Calculated properties

r²SCAN+rVV10 predicts that the (001) Pb$_2$MgZn$_7$Sn$_2$O$_8$ surface in No. 1 has a surface energy of 0.41 J/m².
DFT (r2SCAN) gives the (0001) CsLi$_5$Nb$_6$O$_{12}$ surface in No. 147 a surface energy of 0.26 J/m².
DFT (r2SCAN) gives the (013) Y$_3$W$_2$SbO$_{12}$ surface in No. 7 a surface energy of 0.80 J/m².
r²SCAN+rVV10 predicts that the (11-20) surface of CdZnTe2 in R3m has a surface energy of 0.36 J/m².
DFT (r2SCAN) gives the (100) surface of perovskite SrIrO3 in Pnma a surface energy of 1.13 J/m².
r²SCAN+U+rVV10 predicts that the (210) CrOF$_3$ surface in No. 76 has a surface energy of 0.39 J/m².
DFT (r2SCAN) gives the (001) Ni$_7$PdSi$_8$ surface in No. 2 (no spin) a surface energy of 1.82 J/m².
DFT (r2SCAN) predicts that the (111) TiCuGaGe surface in No. 47 has a surface energy of 1.09 J/m².
r²SCAN+rVV10 gives the (101) InBF$_4$ surface in No. 62 (remark: perhaps lowered by a distortion) a surface energy of 0.15 J/m².
DFT (r2SCAN) predicts that the (012) surface of Ca2HfSiO6 in P21/c has a surface energy of 1.48 J/m².
DFT (r2SCAN) predicts that the (111) Ag$_3$CdO$_4$ surface in No. 218 has a surface energy of 0.89 J/m².
DFT (r2SCAN) gives the (11$\bar{2}$0) SmMgCu surface in No. 189 a surface energy of 1.05 J/m².
DFT (r2SCAN) gives the (10$\bar{1}$0) Zn$_4$Ta$_2$O$_9$ surface in No. 165 a surface energy of 0.95 J/m².
DFT (r2SCAN) predicts that the (001) Na$_7$CuMo$_4$O$_{16}$ surface in No. 10 (another cut) (remark: may be polar) has a surface energy of 1.21 J/m².
r²SCAN+rVV10 gives the (203) surface of W3SeS5 in Cmc21 (remark: may be polar) a surface energy of 1.27 J/m².
DFT (r2SCAN) gives the (130) Ti$_3$GaN surface in No. 63 a surface energy of 1.99 J/m².
DFT (r2SCAN) predicts that the (100) NaLaTi$_2$O$_6$ surface in No. 31 has a surface energy of 1.18 J/m².
DFT (r2SCAN) predicts that the (10-12) face of MgRuS2 in P-3m1, no. 164 has a surface energy of 0.94 J/m².
DFT (r2SCAN) predicts that the (130) Sc$_3$ON$_2$ surface in No. 71 has a surface energy of 1.41 J/m².
DFT (r2SCAN) gives the (001) Sc$_3$RuBr$_4$ surface in No. 62 a surface energy of 0.10 J/m².
r²SCAN+rVV10 gives the (112) Ac$_2$PtN$_3$ surface in No. 71 a surface energy of 1.28 J/m².
DFT (r2SCAN) gives the (01$\bar{1}$2) NiAl$_6$TiO$_{12}$ surface in No. 161 (remark: may be polar) a surface energy of 1.92 J/m².
r²SCAN+rVV10 predicts that the (120) SiTe$_4$O$_4$F$_{20}$ surface in No. 82 has a surface energy of 0.08 J/m².
DFT (r2SCAN) gives the (130) Au$_5$Zn surface in No. 65 a surface energy of 0.93 J/m².